Computed values

crystal & space group & case & theory & result \\
\hline
orthorhombic copper zinc silicon sulfide & Pmn2$_{1}$ & iodine-for-sulfur substitution (site 1 of 3), 3.12% I & hybrid DFT (HSE06) & a 7.369 Å; unit-cell parameter b 6.555 Å; unit cell dimension c 6.182 Å; average bond length at the dopant site (4 nearest neighbors) 2.686 Å; relative change in volume per atom 1.854 % \\
monoclinic Mg$_{3}$N$_{4}$SnSr & Cm & - & DFT (r2SCAN) & a 12.07 Å; unit-cell parameter b 3.453 Å; unit cell dimension c 8.524 Å \\